LaTh4GaAs4 (space group I4/m), spin-orbit: if heavy
functional: the Boltzmann equation for a metal (r2SCAN, scaled by Ziman's formula, with PBEsol's spin-orbit correction)
r2SCAN Ziman electron-phonon resistivity at 77 K, SOC-corrected where applicable: 6.19 μΩ·cm

Zr4Mo3Re3Tc2 (space group #166)
functional: the Boltzmann equation for a metal (r2SCAN, scaled by Ziman's formula, with PBEsol's spin-orbit correction)
r2SCAN Ziman electron-phonon resistivity at 77 K, SOC-corrected where applicable: 12.48 μΩ·cm

Na2ScIn3Te6 (space group #164), spin-orbit: if heavy
functional: the Boltzmann equation for a metal (r2SCAN, scaled by Ziman's formula, with PBEsol's spin-orbit correction)
r2SCAN Ziman electron-phonon resistivity at 77 K, SOC-corrected where applicable: 13.84 μΩ·cm

Ni2SnAs (space group #59), spin-orbit: if heavy
functional: the Boltzmann equation for a metal (r2SCAN, scaled by Ziman's formula, with PBEsol's spin-orbit correction)
r2SCAN Ziman electron-phonon resistivity at 77 K, SOC-corrected where applicable: 3.77 μΩ·cm

D023 hafnium trialuminide (space group #139)
functional: the Boltzmann equation for a metal (r2SCAN, scaled by Ziman's formula, with PBEsol's spin-orbit correction)
r2SCAN Ziman electron-phonon resistivity at 77 K, SOC-corrected where applicable: 1.25 μΩ·cm

K2Ba6Pt3 (space group #164), spin-orbit: if heavy
functional: the Boltzmann equation for a metal (r2SCAN, scaled by Ziman's formula, with PBEsol's spin-orbit correction)
r2SCAN Ziman electron-phonon resistivity at 77 K, SOC-corrected where applicable: 6.17 μΩ·cm

La3Bi2Te3 (space group I4/mmm)
functional: the Boltzmann equation for a metal (r2SCAN, scaled by Ziman's formula, with PBEsol's spin-orbit correction)
r2SCAN Ziman electron-phonon resistivity at 77 K, SOC-corrected where applicable: 5.93 μΩ·cm

LiMg3PtAg3 (space group R-3m), spin-orbit: if heavy
functional: the Boltzmann equation for a metal (r2SCAN, scaled by Ziman's formula, with PBEsol's spin-orbit correction)
r2SCAN Ziman electron-phonon resistivity at 77 K, SOC-corrected where applicable: 2.31 μΩ·cm